Simulation summary

the aqueous cleavage of the Si-O bond of Si(OH)3-OSiH3 (a cluster model of SiO2) by F⁻ (6 further explicit waters, etchant at 1 mol/L, associative path) was studied in LC-ωPBE-D3(BJ)/SMD//B3LYP-D4 (remark: this method missed its lab check; the change with temperature is unreliable), where its log10 of the Eyring rate constant per bond (s⁻¹) at 80 °C and 1 M etchant equals 1.3.
the reaction in water in which the ClO⁻ anion oxidizes the Ge–H bond of the Ge cluster model GeH(GeH3)2-H (one-step oxidation, [etchant] = 1 M, 3 extra explicit H2O) was studied in PBE0-D3(BJ)/SMD//B3LYP-D4 (remark: this method missed its lab check; the change with temperature is unreliable; B3LYP-D4 and ωB97M-V disagree, so the saddle may be misplaced; ωB97M-V's barriers for Ge and SiGe are far above those from measured etch rates), where its log10 of the Eyring rate constant per bond (s⁻¹) at 80 °C and 1 M etchant equals -3.7.
H3PO4-assisted hydrolysis of the Si–O bond in Si(CH3)2(OH)-OSi(OH)3 (a low-k organosilicate cluster model) in aqueous solution (1 M etchant, 3 more waters treated explicitly, associative channel) was studied in LC-ωPBE-D3(BJ)/SMD//B3LYP-D4 (remark: this method missed its lab check; the change with temperature is unreliable), where its log10 of the Eyring rate constant per bond (s⁻¹) at 80 °C and 1 M etchant equals -4.4 and its log10 of the Eyring rate constant per bond (s⁻¹) at 160 °C and 1 M etchant equals -3.2.
Within PBE0-D3(BJ)/SMD//B3LYP-D4, the aqueous cleavage of the Si-H bond of Si(BH3⁻)(SiH3)(OH)-H (a cluster model of silicon with boron) by OH⁻ (1 M etchant, 3 more waters treated explicitly, associative channel) (remark: this method missed its lab check; the change with temperature is unreliable; continuum solvation is poor at so high a charge) is found to have a log10 of the Eyring rate constant per bond (s⁻¹) at 80 °C and 1 M etchant of -0.2.
Within PBE0-D3(BJ)/SMD//B3LYP-D4, the aqueous cleavage of the Si-Si bond of Si(SiH3)2(OH)-SiH3 (a cluster model of silicon) by water (helped by H3PO4) (3 further explicit waters, etchant at 1 mol/L, direct path with no adduct) (remark: this method missed its lab check; the change with temperature is unreliable) is found to have a log10 of the Eyring rate constant per bond (s⁻¹) at 80 °C and 1 M etchant of -6.6 and a log10 of the Eyring rate constant per bond (s⁻¹) at 160 °C and 1 M etchant of -5.0.
the aqueous cleavage of the Si-Si bond of SiF3-SiH3 (a cluster model of silicon) by HF (3 further explicit waters, etchant at 1 mol/L, associative path) was studied in r²SCAN-D4/SMD//B3LYP-D4 (remark: this method missed its lab check; the change with temperature is unreliable; a lower path may exist), where its log10 of the Eyring rate constant per bond (s⁻¹) at 80 °C and 1 M etchant equals -2.3.
Zr–N bond cleavage in Zr(OH)3-NH2 (a cluster model of an oxidized zirconium nitride surface) by OH⁻ in aqueous solution (3 more waters included explicitly, 1 mol dm⁻³ etchant, proceeds by hydrolysis) was studied in PBE0-D3(BJ)/SMD//B3LYP-D4 (remark: this method missed its lab check; the change with temperature is unreliable; the metal has fewer neighbors than in many solids, so may react far more easily than its film; the metal may hold too few waters; ωB97M-V's barriers on metals are below measured ones), where its log10 of the Eyring rate constant per bond (s⁻¹) at 80 °C and 1 M etchant equals 7.3.
Within r²SCAN-D4/SMD//B3LYP-D4, the aqueous cleavage of the Si-O bond of Si(OH)2-O in the ring Si(OH)2O(SiH2O)2 (a cluster model of strained SiO2) by HF with H3O⁺ (1 M pre-complexed etchant, +3 explicit H2O, associative route) (remark: this method missed its lab check; the change with temperature is unreliable) is found to have a log10 of the pseudo-first-order Eyring rate constant per bond in s⁻¹ at 80 °C and 1 mol/L preassociated etchant of 2.2.
Within LC-ωPBE-D3(BJ)/SMD//B3LYP-D4, the aqueous oxidation of the Si-H bond of Si(OSiH3)2(SiH3)-H (a cluster model of silicon's native oxide) by peracetic acid (3 further explicit waters, etchant at 1 mol/L, multistep oxidation) (remark: this method missed its lab check; the change with temperature is unreliable) is found to have a log10 of the Eyring rate constant per bond (s⁻¹) at 80 °C and 1 M etchant of -5.9.
Within ωB97M-V/C-PCM//B3LYP-D4, the aqueous cleavage of the Si-O bond of Si(OH)-O at a corner of the cube Si8O12, whose other corners bear H (a cluster model of SiO2) by HF2⁻ (1 M etchant, 3 more waters treated explicitly, associative channel) (remark: this method missed its lab check; the change with temperature is unreliable) is found to have a log10 of the Eyring rate constant per bond (s⁻¹) at 80 °C and 1 M etchant of 3.1.
Within r²SCAN-D4/SMD//B3LYP-D4, the cleavage of the Al–N bond by aqueous HF2⁻ in the Al(OH)2(H2O)-NHAl(OH)2(H2O) cluster model of AlN (3 extra explicit H2O, [etchant] = 1 M, incoming ligand coordinates to the metal first) (remark: this method missed its lab check; the change with temperature is unreliable; the metal has fewer neighbors than in many solids, so may react far more easily than its film; the metal may hold too few waters; ωB97M-V's barriers on metals are below measured ones; forms with a further bridge, which can be much lower, were left out) is found to have a log10 of the Eyring rate constant per bond (s⁻¹) at 80 °C and 1 M etchant of 6.6.
Within DLPNO-CCSD(T)/CBS//B3LYP-D4 plus ωB97M-V/SMD solvation, the aqueous oxidation of the Ge-Si bond of GeH2(SiH3)-SiH3 (a cluster model of SiGe) by HO2⁻ (3 further explicit waters, etchant at 1 mol/L, multistep oxidation) (remark: this method missed its lab check; the change with temperature is unreliable; ωB97M-V's barriers for Ge and SiGe are far above those from measured etch rates) is found to have a log10 of the Eyring rate constant per bond (s⁻¹) at 80 °C and 1 M etchant of 5.8.